Calculated properties

## amorphous GeS2, reaction Ge-S + NH3 → Ge-NH2 + H-S of one molecule with one Ge-S bond, at one 2.42 Å bond picked for a low product, with the attacked Ge bonded to 2 S, and the leaving S to 2 Ge at an angle of 89° to the bond
PBE0-D3(BJ) on r2SCAN+rVV10 geometries results
remark: not checked against measurements; a learned potential made the glass; includes a lasting rearrangement of the glass
energy of the molecule beside the bond before it reacts (relative to the free gas and the empty glass): -0.56 eV